Computed values

Task: estimate the DFT (PBEsol) result for Ga₅N₃As₂ [Cm].
Answer: D(E) averaged from about 0.2 eV below to about 0.2 eV above EF 0.058 states/eV per atom

Q: What does TPSS give for RaCr2Bi2 [I4/mmm]?
A: The D(E) averaged from about 0.2 eV below to about 0.2 eV above EF is 0.562 states/eV per atom and the max. atomic spin moment ms is 3.757 μB.

Q: What does DFT (PBEsol) give for ZrV6Mn2 [C2/m]?
A: The D(E) averaged from about 0.2 eV below to about 0.2 eV above EF is 1.109 states/eV per atom, the GH is 43.25 GPa, the isotropic Young's modulus in the Voigt–Reuss–Hill (VRH) scheme is 120.8 GPa, the Poisson's ratio νH in the Hill approximation is 0.397, the longitudinal wave velocity of the polycrystalline aggregate is 5.965 km s⁻¹ and the transverse wave speed cT in a polycrystalline solid is 2.467 km s⁻¹.

Q: What does WC give for L12 Pd₃Fe (at a pressure of 2.5 GPa)?
A: The D(E) averaged from about 0.2 eV below to about 0.2 eV above EF is 0.721 states/eV per atom, the spin polarisation near the Fermi level is -43.33 % and the max. atomic spin moment ms is 3.368 μB.
Measurements on Pd3Fe (Pm-3m) at ambient pressure find an ordered moment of 3 μB (for Fe, atomically ordered, neutron diffraction).